DFT results

- baddeleyite (ZrO2), migration of the F_O–Vac_O pair, path: the lowest for long-range travel within one plane, charge +3: HSE06 (remark: the pair may not be bound; a rival form or path lies close; not checked against measurements) migration volume (positive if pressure raises the barrier) -2.2 Å³, slope of the migration barrier with tensile biaxial strain in the (001) plane 4 meV/%, slope of the migration barrier with tensile strain under uniaxial stress along [100] 10 meV/%
- amorphous GaZnO_x (Ga/Zn = 1/5), Zn atom (neighbours O at 1.93, 1.95, 1.96 and 2.00 Å; nearest metal Ga at 2.96 Å; 2.84 Å from the defect) at an O vacancy (charge +1; the missing O was bonded to 1 Ga and 2 Zn; nearest metals Ga at 1.8 Å, Zn at 1.9 Å, Zn at 2.6 Å, Zn at 2.8 Å and Zn at 2.9 Å): r2SCAN (remark: not checked against measurements; a learned potential made the glass; the isotropic part lacks core polarization; this form is never the stable one in HSE06) isotropic ⁶⁷Zn hyperfine coupling -9.0 MHz, principal ⁶⁷Zn hyperfine value (smallest in size) -8.4 MHz, principal ⁶⁷Zn hyperfine value (middle in size) -9.1 MHz, principal ⁶⁷Zn hyperfine value (largest in size) -9.5 MHz